r2SCAN meta-GGA gives tetragonal LiLuO2 (space group No. 141) an electron band mass of 0.45 m₀.
r2SCAN meta-GGA gives monoclinic Ca2FeN2 (space group No. 12) an electron band mass of 1.13 m₀.
r2SCAN+rVV10 predicts that monoclinic ZnGeSbP (space group No. 9) has an electron band mass of 0.22 m₀.
r2SCAN+rVV10 predicts that Nb3TeI7 (space group P3m1) has an electron band mass of 1.24 m₀.